Simulation summary

formula & symmetry & case & method & calculated band-gap energy [eV] \\
\hline
RbSnSe₂F & P2₁/m & - & r2SCAN & 1.4 \\
ThSeF$_2$ & Pmmn & lattice fixed to that of ThSF$_2$ & MS0 & 2.6 \\
La$_2$Al$_3$C & Imm2 & - & r2SCAN & 0.0 \\
LiAuH$_2$ & R$\bar{3}$m & under uniaxial strain of +1.5% in the [0001] direction & optB88-vdW & 0.7 \\